Calculated properties

When the reaction AlH2* + F* + SiH4(g) → AlH3* + SiH3F(g) at a top Al atom (originally bonded to 5 F) on α-AlF3(11-20) (1.39 nm² cell) is calculated with rev-vdW-DF2//r²SCAN+rVV10 (remark: not checked against measurements; a state may be metastable), the ligand uptake energy (negative = exothermic) is 1.03 eV.

We ran HSE06-D3(BJ)//r²SCAN+rVV10 on the reaction Zn* + F* + HBr(g) → ZnBr* + HF(g) at a top Zn atom (originally bonded to 4 F and 1 O) on fluorinated wurtzite ZnO (101̄0) surface with an F coverage of 11.9 nm⁻² (surface area of 1.34 nm² per cell) (remark: not checked against measurements; the surface is metastable, as it has a lower form) and found that its ligand uptake energy (negative = exothermic) is -0.93 eV.

We ran rev-vdW-DF2//r²SCAN+rVV10 on the reaction Hf(HCOO)3* + F* + HCOOH(g) → Hf(HCOO)4* + HF(g) at a top Hf atom (originally bonded to already come out onto the surface, 6.3 Å from its site, and has 6 F) on fluorinated m-HfO₂(1̄11) with 18.3 F/nm² (for a reconstructed variant of the surface, lateral cell area 1.31 nm²) (remark: not checked against measurements; the surface has many rebuilt forms, and lower ones may exist; the surface is metastable, as it has a lower form) and found that its ligand uptake energy (negative = exothermic) is -0.21 eV.

We ran RPBE//r²SCAN+rVV10 on the reaction YH2* + F* + H2(g) → YH3* + HF(g) at a top Y atom (originally bonded to 8 F) on YF₃(010) surface (surface area of 1.66 nm² per cell) (remark: not checked against measurements) and found that its ligand uptake energy (negative = exothermic) is 2.16 eV.

We ran rev-vdW-DF2//r²SCAN+rVV10 on the reaction Pb* + F* + Al(CH3)3(g) → Pb(CH3)* + AlF(CH3)2(g) at a top Pb atom (originally bonded to 7 F) on (111) crystal plane of beta-phase PbF₂, as a surface (surface area of 1.35 nm² per cell) (remark: not checked against measurements) and found that its ligand uptake energy (negative = exothermic) is 0.97 eV.

We ran RPBE//r²SCAN+rVV10 on the reaction Hf* + THF(g) → Hf(THF)* at a top Hf atom (originally bonded to 6 F) on HfF4(100) (1.52 nm² cell) (remark: not checked against measurements) and found that its ligand uptake energy (negative = exothermic) is -0.34 eV.

We ran rev-vdW-DF2//r²SCAN+rVV10 on the reaction Ga(hfac)2* + F* + Hhfac(g) → Ga(hfac)3* + HF(g) at the added Ga atom (originally bonded to 6 F) on GaF₃(011̄2) slab with one more GaF₃ unit (surface area of 2.01 nm² per cell) (remark: not checked against measurements; a state may be metastable) and found that its ligand uptake energy (negative = exothermic) is 0.42 eV.

When the reaction AlCl2* + F* + SiCl4(g) → AlCl3* + SiFCl3(g) at a top Al atom (originally bonded to 3 O and 3 F) on fluorinated (0001)-oriented alpha-phase Al₂O₃, fluorine areal density 15.3×10¹⁴ cm⁻² (surface area of 1.37 nm² per cell) is calculated with HSE06-D3(BJ)//r²SCAN+rVV10 (remark: not checked against measurements; a state may be metastable), the ligand uptake energy (negative = exothermic) is 0.76 eV.

We ran rev-vdW-DF2//r²SCAN+rVV10 on the reaction Si* + F* + Sn(acac)2(g) → Si(acac)* + SnF(acac)(g) at a top Si atom (originally bonded to 3 N and 1 F) on β-phase Si₃N₄(0001) with surface densities of 6.0 nm⁻² for fluorine and 6.0 nm⁻² for NH (surface area of 1.50 nm² per cell) (remark: not checked against measurements) and found that its ligand uptake energy (negative = exothermic) is 0.35 eV.

When the reaction In* + CO(g) → In(CO)* at a top In atom (originally bonded to 6 F) on InF₃(011̄2) surface (surface area of 1.17 nm² per cell) is calculated with HSE06-D3(BJ)//r²SCAN+rVV10 (remark: not checked against measurements), the ligand uptake energy (negative = exothermic) is -0.25 eV.

When the reaction Al(OCH3)2* + F* + Si(CH3)3(OCH3)(g) → Al(OCH3)3* + SiF(CH3)3(g) at a top Al atom (originally bonded to 4 F and 2 O) on amorphous-phase AlOF (for a reconstructed variant of the surface, lateral cell area 1.39 nm²) is calculated with rev-vdW-DF2//r²SCAN+rVV10 (remark: not checked against measurements; one site of one small amorphous model), the ligand uptake energy (negative = exothermic) is -0.18 eV.

We ran RPBE//r²SCAN+rVV10 on the reaction Sr* + F* + Si(CH3)3(OCH3)(g) → Sr(OCH3)* + SiF(CH3)3(g) at a top Sr atom (originally bonded to 7 F) on SrF2(111) (1.29 nm² cell) (remark: not checked against measurements) and found that its ligand uptake energy (negative = exothermic) is 0.39 eV.

We ran r²SCAN+rVV10 on the reaction HfH* + F* + SiH4(g) → HfH2* + SiH3F(g) at a top Hf atom (originally bonded to 6 F) on HfF4(100) (1.52 nm² cell) (remark: not checked against measurements) and found that its ligand uptake energy (negative = exothermic) is 1.03 eV.

We ran r²SCAN+rVV10 on the reaction Ti* + F* + CH4(g) → Ti(CH3)* + HF(g) at a top Ti atom (originally bonded to 4 O and 2 F) on fluorinated anatase TiO2(101), with 10.3 F per nm² (1.16 nm² cell) (remark: not checked against measurements; a state may be metastable) and found that its ligand uptake energy (negative = exothermic) is 2.01 eV.

We ran ωB97M-V//r²SCAN+rVV10 on the reaction InCl3* + CH3CN(g) → InCl3(CH3CN)* at a top In atom (originally bonded to 5 O) on (111)-oriented bixbyite In₂O₃ with a clean surface (surface area of 1.78 nm² per cell) (remark: not checked against measurements; a state may be metastable; the last uptake includes an O atom's return to its site) and found that its ligand uptake energy (negative = exothermic) is -0.52 eV.

We ran rev-vdW-DF2//r²SCAN+rVV10 on the reaction Hf(hfac)* + F* + Hhfac(g) → Hf(hfac)2* + HF(g) at a top Hf atom (originally bonded to 5 F and 1 O) on a-HfO₂ surface, F surface density 6.7 nm⁻² (surface area of 1.19 nm² per cell) (remark: not checked against measurements; a state may be metastable; crowded by its periodic images; one patch of a glass that a learned potential made; the surface is metastable, as it has a lower form) and found that its ligand uptake energy (negative = exothermic) is -0.04 eV.

When the reaction CuCl* + PMe3(g) → CuCl(PMe3)* at the added Cu atom (originally bonded to 3 Cu) on Cu(111) with an adatom (surface area of 1.37 nm² per cell) is calculated with RPBE//r²SCAN+rVV10 (remark: not checked against measurements), the ligand uptake energy (negative = exothermic) is -0.96 eV.

We ran HSE06-D3(BJ)//r²SCAN+rVV10 on the reaction Ba(acac)* + F* + Hacac(g) → Ba(acac)2* + HF(g) at a top Ba atom (originally bonded to 7 F) on BaF2(111) (1.48 nm² cell) (remark: not checked against measurements) and found that its ligand uptake energy (negative = exothermic) is 0.09 eV.

When the reaction Zn* + F* + HCOOH(g) → Zn(HCOO)* + HF(g) at a top Zn atom (originally bonded to 5 F) on ZnF₂(110) surface (surface area of 1.65 nm² per cell) is calculated with r²SCAN+rVV10 (remark: not checked against measurements), the ligand uptake energy (negative = exothermic) is -0.61 eV.

When the reaction Mn(NH3)* + NH3(g) → Mn(NH3)2* at a top Mn atom (originally bonded to 5 Cl) on MnCl2(10-14) (1.58 nm² cell) is calculated with RPBE//r²SCAN+rVV10 (remark: not checked against measurements), the ligand uptake energy (negative = exothermic) is -0.32 eV.

When the reaction Ni* + NH3(g) → Ni(NH3)* at the added Ni atom (originally bonded to 4 Cl) on NiCl2(10-14) with one added NiCl2 unit (1.44 nm² cell) is calculated with RPBE//r²SCAN+rVV10 (remark: not checked against measurements; its electronic state is in doubt), the ligand uptake energy (negative = exothermic) is -0.97 eV.

We ran RPBE//r²SCAN+rVV10 on the reaction Ga* + NH3(g) → Ga(NH3)* at a top Ga atom (originally bonded to 3 F and 2 O) on fluorinated β-Ga₂O₃(010) with 11.6 F/nm² (surface area of 1.37 nm² per cell) (remark: not checked against measurements; the surface is metastable, as it has a lower form) and found that its ligand uptake energy (negative = exothermic) is -1.46 eV.

We ran r²SCAN+rVV10 on the reaction CoCl2(PMe3)* + PMe3(g) → CoCl2(PMe3)2* at the added Co atom (originally bonded to 3 Co) on Co(0001) with an adatom (1.31 nm² cell) (remark: not checked against measurements; a ligand lies nearer to the terrace than to the adatom; a state may be metastable) and found that its ligand uptake energy (negative = exothermic) is -1.25 eV.

We ran r²SCAN+rVV10 on the reaction Mg(NMe2)* + F* + Ga(NMe2)3(g) → Mg(NMe2)2* + GaF(NMe2)2(g) at a top Mg atom (originally bonded to 5 F) on MgF₂(110) surface (surface area of 1.58 nm² per cell) (remark: not checked against measurements; a state may be metastable) and found that its ligand uptake energy (negative = exothermic) is 2.11 eV.